Computed values

Fe3CoPt2 (P4/mmm) was studied in rVV10 (remark: doubtful: it includes the strain energy of another functional's geometry), where its formation energy from the elements equals -0.07 eV/atom. Within DFT-PBEsol, Sr2PdAg (P4/mmm) is found to have a lowest zone-center optical phonon frequency (negative if imaginary) of 61.90 cm^-1, a phonon-limited in-plane resistivity ρ_ab at 300 K of 14.32 uOhm cm, a phonon-limited electrical resistivity ρ_c at 300 K of 15.72 uOhm cm, an electron-phonon coupling parameter of 0.277 and an electron mean free path at 300 K of 11.82 nm. Within PET-OMat-S (machine-learned potential), Be2Zn4Se2TeS3 (Cm) is found to have a bulk modulus of 64 GPa. Within GAM, TiNbRu4Al2 (P4/mmm) is found to have a volume of 14.3 A^3/atom. Within DFT-PBEsol, wolframite-type ScNbO4 (P2/c) is found to have a volume of 11.5 A^3/atom. Within Hartree-Fock, CdZn3O4 (R3m) (-1.6% isotropic strain within the (11-20) plane) is found to have an E_strain of 5.029 meV/atom and a mean in-plane normal stress in the tension-positive convention of -3.771 GPa. Within hybrid DFT (HSE06), Mg2SiGeO6 (C2/m) is found to have a computed bandgap energy of 5.64 eV. Within DFT-PBEsol, V6CN2 (P-31m) is found to have a resistivity ρ at 300 K of 30.5 uOhm cm. Within DFT-PBEsol, Rh3As2 (P-3m1) is found to have a density of states within about 0.2 eV of the Fermi energy of 1.061 states/eV per atom. Ta2AgPdAl2 (C2/m) was studied in hybrid DFT (HSE06), where its formation energy from the elements equals -0.26 eV/atom. Within r2SCAN+SOC, Cs2PtF4Cl2 (I4/mmm) (+1% uniaxial strain along [001]) is found to have an E_strain of 0.126 meV/atom and a uniaxial stress σ (positive in tension) of 0.173 GPa. Within hybrid DFT (HSE06), KLiMgTe2 (P3m1) is found to have a volume of 31.6 A^3/atom.